Ti substituting for W at the coincidence interface of tetragonal WSi2(110) with Ta-terminated WC-type TaN(0001), one solute atom per 0.71 nm², matched at 4:9 surface cells, rotated by 0.2°, TaN strained by 3.1% and 2.3% by r2SCAN meta-GGA (remark: not checked against measurements; an idealized interface, with no sites tried inside the TaN; the host has moments that may be an artifact; the conductor would break within itself first) => EFS^seg, bulk WSi2 substitutional site to WSi2 fracture surface (negative if bound) -0.66 eV